{"compound": "Ta2NbCN2", "space_group": "P3m1", "system": "Mo substituting for Nb, 1 in 4", "method": "MS0", "remark": "doubtful: it includes the strain energy of another functional's geometry", "substitution energy E_sub [eV]": 0.52}
{"compound": "MoBaO3", "space_group": "R-3m", "system": "Ce-for-Ba substitution (CeBa), 1-in-7 replacement", "method": "HSE06", "substitution energy E_sub [eV]": 0.45}